Hf2VCrSi2 (space group P-4m2)
functional: DFT (r2SCAN)
formation enthalpy: -0.68 eV per atom

Sc2Cu2Sr2BaO5Te2 (space group I4/mmm, No. 139)
functional: DFT (r2SCAN)
formation enthalpy: -2.57 eV per atom

LaRhSe3 (lanthanum rhodium selenide) (space group Pnma, No. 62)
functional: r2SCAN+rVV10
formation enthalpy: -1.44 eV per atom

C14 LuMg2 (space group P63/mmc)
functional: DFT (r2SCAN)
formation enthalpy: -0.05 eV per atom

3C-silicon carbide
functional: DFT (r2SCAN)
formation enthalpy: -0.29 eV per atom
measured: formation enthalpy -65.3 kJ/mol (cubic, beta, 298.15 K)

Mg2Hf5N8 (magnesium hafnium nitride) (space group C2/m, No. 12)
functional: DFT (r2SCAN)
formation enthalpy: -1.65 eV per atom

TlCrTe2 (thallium chromium telluride) (space group R-3m, No. 166)
functional: r2SCAN+rVV10
formation enthalpy: -0.42 eV per atom

Si4P2S5 (space group P42/mcm)
functional: hybrid DFT (HSE06)
formation enthalpy: -0.56 eV per atom